1. amorphous In-Ga-Zn oxide (In:Ga:Zn = 1:2:1), In atom (neighbours O at 2.04, 2.16 and 2.16 Å; nearest metal Ga at 2.88 Å; 1.89 Å from the defect) with the most spin in its sphere at an O vacancy (charge +1; the missing O was bonded to 1 In, 1 Ga and 1 Zn; nearest metals In at 1.9 Å, Zn at 2.0 Å, Ga at 2.6 Å, Ga at 3.7 Å and Ga at 3.9 Å): HSE06 on r2SCAN geometries (remark: a learned potential made the glass; this form is never the stable one in HSE06) s-channel spin population in the atom's projector augmented-wave sphere 0.210 electrons, p component of the local spin magnetization in the PAW sphere 0.111 electrons, d-projected spin population within the atomic PAW sphere -0.003 electrons
2. the aqueous cleavage of the Si-N bond of Si(NH2)2-NH in the ring Si(NH2)2NH(SiH2NH)2 (a cluster model of silicon nitride) by water, 3 further explicit waters, in pure water, associative path: ωB97M-V/C-PCM//B3LYP-D4 (remark: this method missed its lab check; in ωB97M-V/SMD it lies below a neighboring minimum, so is no barrier from that side) ΔG(TS3, Si–N cleavage + H transfer) vs. separated reactants at 25 °C 43.6 kJ mol⁻¹
3. amorphous SiO<sub>2</sub> with 4.1×10¹⁴ OH/cm², reaction [C5H9O2]* + Hf(NMe2)4 → NMe2* + [C5H9O2]Hf(NMe2)3 (Hf(NMe2)4 = tetrakis(dimethylamido)hafnium) at a full inhibitor layer of pivalic acid (bound by tBuCOOH + OH* → C5H9O2* + H2O; 2.8 per nm²), 1.45 nm² cell: rev-vdW-DF2//r2SCAN+rVV10 (remark: not checked against measurements; an unconfirmed saddle; one patch of a glass that a learned potential made; the slab has a lower form) transition-state energy relative to the separated reactants 1.10 eV, ΔE‡ (from the adsorbed state) 1.81 eV
4. diamond cubic Si, substitutional Gd, with the pure elements as reservoirs: HSE06 (remark: not converged with the cell's size; the guest's 4f shell is frozen; not checked against measurements) formation energy with the Fermi level at midgap 2.57 eV, equilibrium charge state for a mid-gap Fermi level 0.00 e, formation energy in the +1 charge state with the Fermi level at the valence band maximum 2.12 eV, formation energy in the 0 charge state with the Fermi level at the valence band maximum 2.57 eV
5. Ni<sub>2</sub>Si (No. 62), 0.2 at.% excess Si: r2SCAN + transition-state theory with r2SCAN vibrations (remark: this method missed its lab check on diffusion in compounds; a lower path may exist) activation energy for net-transport (non-tracer) diffusion of whole formula units along the a axis at 300 °C 1.16 eV, log10 of the mass-transport (not tracer) diffusion coefficient of whole formula units in cm²/s at 100 °C along the a axis -23.5, log10 of the mass-transport (not tracer) diffusion coefficient of whole formula units in cm²/s at 300 °C along the a axis -17.3, log10 of the mass-transport (not tracer) diffusion coefficient of whole formula units in cm²/s at 400 °C along the a axis -15.8, frequency factor D<sub>0</sub> for net diffusion of complete formula units along [100], not tracer diffusion 1e-07 cm²/s, a-axis formula-unit diffusion activation volume for net mass transport, not tracer diffusion -0.51 atomic volumes
6. gas-phase reaction MoOCl3 + SiH4 → Mo(O)HCl2 + SiH3Cl: transition-state theory on ωB97M-V//PBE0-D3(BJ) (remark: not checked against measurements) log10 of the rate per molecule in s⁻¹ at a co-reactant partial pressure of 100 Pa and 200 °C -3.6, log10 of the rate per molecule in s⁻¹ at a co-reactant partial pressure of 100 Pa and 300 °C -2.6, log10 of the rate per molecule in s⁻¹ at a co-reactant partial pressure of 100 Pa and 400 °C -1.8
7. single gas-phase pair of neutral Al and Hg atoms, lowest electronic state found, spin-unrestricted: scalar-relativistic r2SCAN ⟨S²⟩ at 0.6 Å 0.76, ⟨S²⟩ at 0.7 Å 0.76, ⟨S²⟩ at 0.8 Å 0.76, ⟨S²⟩ at 0.9 Å 3.77, ⟨S²⟩ at 1 Å 3.76, ⟨S²⟩ at 1.1 Å 3.76
8. amorphous In-Ga oxide (In:Ga = 2:1), O atom (of those within 4 Å) whose 1s level changes most at an O vacancy (charge 0): r2SCAN (remark: such values missed their lab check; a learned potential made the glass; some sites may ionize in a larger cell; some sites include a lasting rearrangement of the glass) average absolute ¹⁷O quadrupole coupling constant C_Q for 6 sites 4.21 MHz, smallest absolute ¹⁷O NQCC (C_Q) of 6 oxygen sites 2.26 MHz, max abs(C_Q) of ¹⁷O over 6 sites 5.33 MHz, 1σ scatter of absolute ¹⁷O C_Q values over 6 sites 1.13 MHz
9. amorphous In-Ga-Zn oxide (In:Ga:Zn = 3:1:2), Zn atom (bonded to 4 O at 1.89 to 2.06 Å), defect-free, quenched sample 1: r2SCAN (remark: such values missed their lab check; a learned potential made the glass) QCC C_Q for Zn-67 -13.6 MHz, quadrupole asymmetry parameter η 0.76
10. interstitial fluorine in amorphous indium gallium zinc oxide (In:Ga:Zn = 2:1:1), charge -1, as a fluoride ion, with F bonded to Ga at 1.99 Å, In at 2.19 Å: r2SCAN (remark: a learned potential made the glass) highest defect-mode frequency in the harmonic, fixed-host approximation 372 cm-1, Bader effective charge of that F -0.80 e
11. clean (0001) facet of Co, reaction CoCp2 → C10H9Co* + H* (by C-H scission; CoCp2 = bis(cyclopentadienyl)cobalt) at a full inhibitor layer of acetylacetone (enol) (bound by Hacac → C5H7O2* + ½ H2; 2.7 per nm²), less one molecule per cell,, 1.47 nm² cell, gas at 10 Pa: transition-state theory on rev-vdW-DF2//r2SCAN+rVV10 (remark: not checked against measurements; its electronic state is in doubt; with estimated vibrations) Arrhenius activation energy of the surface reaction starting from the adsorbed state at 250 °C 0.51 eV, log10[k(250 °C)/s⁻¹] for the adsorbed precursor state reacting 8.1, base-10 logarithm of the reverse rate coefficient in s⁻¹ at 250 °C 6.0, log10 of the reaction probability per impingement at T = 250 °C 0.0
12. amorphous In-Ga-Zn oxide (In:Ga:Zn = 1:1:2), O atom (bonded to 1 In, 1 Ga and 2 Zn at 1.85 to 2.32 Å), defect-free, quenched sample 4: r2SCAN with semicore states (remark: such values missed their lab check; a learned potential made the glass; the sign means little, as η is near 1) oxygen-17 quadrupolar coupling C_Q -2.99 MHz
13. monoclinic (P21/c) ZrO2 with Sn on 18.8% of the cation sites, stress-free, one quasi-random Zr26Sn6O64 cell: PBEsol (remark: not checked against measurements) one third of the trace of the optical dielectric tensor 5.24
14. InGaZnO<sub>4</sub> (No. 10), substitutional S on the O site, Ga and Zn ordered in rows, charge +1, spin 1/2, on the O site with 2 Ga and 2 Zn at a mean 2.03 Å, about Cs symmetry, nucleus: O with 2 Ga at 1.89 Å and 1 Zn at 2.02 Å, 2.92 Å from the atom with the most spin: HSE06 (remark: this charge is never the stable one) integrated p spin density inside the atomic PAW sphere 0.032 electrons
15. GaN (0001) surface, 2×2, Ga adatoms, otherwise adsorbate-free, reaction GaCH3(g) → GaCH3* (adsorption of a growth species), 1.05 nm² cell: rev-vdW-DF2//r2SCAN+rVV10 (remark: not checked against measurements) adsorption energy E<sub>ad</sub> (more negative means stronger binding) -2.39 eV
16. CH<sub>3</sub>CH<sub>2</sub>OH(ads) on PhEt/Ru(0001) (PhEt coverage 1.3 nm⁻²), 1.59 nm² cell, PhEt: ethylbenzene: r2SCAN+rVV10//rev-vdW-DF2 (remark: the same calculation in rev-vdW-DF2 missed its lab check on clean surfaces; the clean surface's cell may differ in width) coverage-induced change in adsorption energy from the clean surface (positive if weaker) 0.16 eV
17. hexagonal La<sub>2</sub>O<sub>3</sub>, Ge–N complex (Ge<sub>La</sub>–N<sub>O</sub>), charge +2, at a 4-fold site of O, C1 symmetry, local vibrational mode: the highest of 3 found about its light atoms, an asymmetric O-N-Ge stretch: r2SCAN (remark: further local modes may be missing) KE(defect N)/KE(mode) 0.64, squared amplitude of the normalised mass-weighted eigenvector on one O atom at a distance of 1.51 Å from the defect N 0.32, fraction of the mode's kinetic energy on a Ge atom 1.85 Å from the defect's N atom 0.03, polar angle θ of the displacement relative to c (defect N) 50 degrees
18. CHCCH/Mo(111) adsorption system: optB88-vdW//rev-vdW-DF2 (remark: the same calculation in rev-vdW-DF2 missed its lab check) energy of formation from CH<sub>4</sub>(g) and H<sub>2</sub>(g) 2.44 eV
19. cubic InP (No. 216), substitutional Y on the In site, neutral, 1e20 defects/cm³: PBEsol (partly with r2SCAN force constants) + T-matrix and Boltzmann transport (remark: the same calculation in r2SCAN missed its lab check) average rate of phonon scattering by defects at 0.5 THz from bond-stiffness changes alone 0.17 ns⁻¹, average rate of phonon scattering by defects at 1 THz from bond-stiffness changes alone 5.4 ns⁻¹, average rate of phonon scattering by defects at 1.5 THz from bond-stiffness changes alone 73 ns⁻¹, average rate of phonon scattering by defects at 2 THz from bond-stiffness changes alone 36 ns⁻¹, average rate of phonon scattering by defects at 3 THz from bond-stiffness changes alone 1.4 ns⁻¹
20. the reaction BO* → B* + O* on Al/Ni-terminated NiAl(110): optB88-vdW//rev-vdW-DF2 (remark: not checked against measurements) surface reaction energy ΔE, each adsorbate in its own cell 0.62 eV
21. CNH2 adsorbed on Si/Ti-terminated C54-TiSi2(131) (axes a < b < c): rev-vdW-DF2 net Bader charge of the adsorbate -1.36 e, adsorption-induced work function shift Δφ for a surface area of 1.11 nm² per adsorbate -0.52 eV, maximum harmonic vibrational wavenumber of the adsorbate 3409 cm-1
22. first intermediate in the aqueous cleavage of the Si-Ge bond of SiH(GeH3)2-GeH3 (a cluster model of SiGe) by F⁻, 3 further explicit waters, etchant at 1 mol/L, associative path; at this point: adduct: ωB97M-V/SMD//B3LYP-D4 WBI(Si–Ge_leaving) 0.96, IAO net charge q(Si) of the central atom 0.44 e, charge of the departing Ge atom in the intrinsic atomic orbital basis 0.19 e, WBI(Si–F, new bond) 0.26
23. C at the Rh(111)/Ti(0001) coincidence interface, one solute atom per 1.00 nm², matched at 16:13 surface cells, rotated by 13.9°, Ti strained by 1.6% and 1.6%: r2SCAN (remark: this method missed its lab check; an idealized interface, with no sites tried inside the Ti; a lower structure may exist; the conductor would break within itself first) Rice-Wang change in work of separation per solute atom, solute on the Ti fracture surface (negative if embrittling) -1.04 eV, change in work of separation per unit area (solute on the Ti fracture surface) -0.17 J m-2
24. electron-impact cracking of ScH<sub>3</sub> gas to ScH<sub>2</sub>⁺ + H + 2e⁻: CCSD(T)//ωB97X-D3(BJ) (remark: not checked against measurements; a ground state's spin is unsure) thermodynamic threshold energy at 0 K 9.81 eV